When MnReGe2 [C2/m, #12] is calculated with r2SCAN, the density ρ is 10.37 g/cm^3, the energy relative to the most stable decomposition products is 114 meV/atom, the cohesion energy is 4.60 eV atom⁻¹ and the total DOS at the Fermi energy is 0.54 per eV per atom.
When Ta2NdRbO6 [P-1, #2] is calculated with r2SCAN, the density ρ is 6.88 g/cm^3, the energy relative to the most stable decomposition products is 80 meV/atom and the total DOS at the Fermi energy is 0.13 per eV per atom.
We ran r2SCAN on Mo4C [Pmn2_1, #31] and found that its density ρ is 9.57 g/cm^3, its energy relative to the most stable decomposition products is 32 meV/atom, its cohesion energy is 6.07 eV atom⁻¹ and its total DOS at the Fermi energy is 0.54 per eV per atom.
We ran r²SCAN+U on RhNiCdO4 [Imma, #74] and found that its density ρ is 6.82 g/cm^3, its energy relative to the most stable decomposition products is 19 meV/atom and its total DOS at the Fermi energy is 0.40 per eV per atom.